Simulation summary

At the r2SCAN level, cubic N4 Sc1 Ti3 (space group Pm$\bar{3}$m) shows a phonon-limited resistivity at 300 K along the most conductive direction (r2SCAN, with any spin-orbit correction) of 18.78 micro-ohm cm.
According to r2SCAN, the orthorhombic Cd1 Hg2 S3 (001) surface (space group Imm2) has a surface energy γ of 0.32 J/m².
According to r²SCAN+rVV10, trigonal ordered Mg$_{0.2}$Zn$_{0.8}$Se (space group P3m1) has a density of 4.88 g cm⁻³, a decomposition energy ΔE$_{d}$ (compound minus competing phases) of 18 meV atom⁻¹ and an atomisation energy per atom of 3.14 eV atom⁻¹.
According to r²SCAN+rVV10, the orthorhombic aluminum arsenite (201) surface (space group Pnma) (remark: perhaps lowered by a distortion) has a surface energy γ of 0.71 J/m².
According to r²SCAN+rVV10, tetragonal ordered Mg$_{0.2}$Hg$_{0.8}$S (space group I$\bar{4}$) has a volume per atom of 24.9 A^3/atom.
At the r2SCAN level, rhombohedral Ge1 S1 Sc2 (space group R$\bar{3}$m) shows a net spin moment of 0.00 μ_B/atom.
According to G0W0@r²SCAN, Ba3Hf2O7 (space group I4/mmm) has a G0W0 Fermi surface complexity factor for holes of 3.5, a minimum directional hole effective mass (G₀W₀) of 1.86 m_e, a m$_{h}$* (G0W0, heaviest direction) of 3.93 m_e, an assured Fermi surface complexity factor for holes from G0W0 of 2.2 and an assured m*$_{DOS}$,h (G₀W₀) of 4.12 m_e.
According to r2SCAN, monoclinic ordered NiGe$_{0.25}$Si$_{0.75}$ (space group P2$_{1}$/m) has a shear elastic modulus of 84 GPa and an elastic modulus of 218 GPa.
According to r2SCAN, tetragonal Ba3 O7 Ru2 (space group I4/mmm) has a photon-energy span of the optically clear window above the lowest-lying plasmon mode of 0.84 eV, a photon-energy span of the hyperbolic band of 0.42 eV, a C* (CIE L*C*h) of 13, a L* of 47, an a* (redness/greenness) of -4 and a CIELAB b* of -13.
According to BSE on r²SCAN, monoclinic C14 Cl2 F8 (space group P2$_{1}$/c) has a C K-edge linear dichroism of 5.30 Mb and a redshift of the first carbon K-edge peak from the conduction band onset by the Bethe-Salpeter equation of 1.8 eV.
At the HSEsol level, Cu3TaTe4 (space group P-43m) shows a calculated direct gap E$_{g}$^dir of 2.26 eV, a calculated band gap with SOC of 1.63 eV, a density of 7.08 g cm⁻³ and a decomposition energy ΔE$_{d}$ (compound minus competing phases) of -78 meV atom⁻¹.
According to r2SCAN, tetragonal ordered CaTe$_{0.75}$S$_{0.25}$ (space group P$\bar{4}$m2) has an ion-clamped dielectric constant (r²SCAN) of 4.49.
According to r²SCAN+U+rVV10, at 300 K with vibrations, rhombohedral Br8 K2 Mn3 (space group R$\bar{3}$m) has a r2SCAN+U volume at 300 K including vibrational effects of 31.80 A^3/atom.
According to r2SCAN, rhombohedral ordered Sr$_{0.8}$Ca$_{0.2}$O (space group R$\bar{3}$m) has a density of 4.74 g cm⁻³, a decomposition energy ΔE$_{d}$ (compound minus competing phases) of 18 meV atom⁻¹ and an atomisation energy per atom of 5.35 eV atom⁻¹.
According to r2SCAN, the (100) surface of LaRuGe2 (space group P21/m) has a surface energy γ of 1.07 J/m².
At the Boltzmann equation in r²SCAN+rVV10 level, chalcopyrite zinc tin arsenide (space group I$\bar{4}$2d) shows a proportion of κ$_{L}$ due to wave-like phonon tunnelling at 300 K (Boltzmann equation, r2SCAN) of 1.18 %, a max/min LTC anisotropy at 300 K (DFT-r2SCAN + BTE) of 1.05, a smallest principal value of the lattice thermal conductivity tensor at 300 K from the Boltzmann transport equation with r²SCAN of 17.77 W/mK, a mean fractional phonon linewidth at T = 300 K from r²SCAN Boltzmann transport calculations of 1.13 % and a Tr(κ$_{L}$)/3 at 300 K from DFT (r2SCAN) and the Boltzmann transport equation of 18.08 W/mK. Experimentally, ZnSnAs2 (I-42d) has a thermal conductivity of 15 W/(m K) (chalcopyrite, 300 K).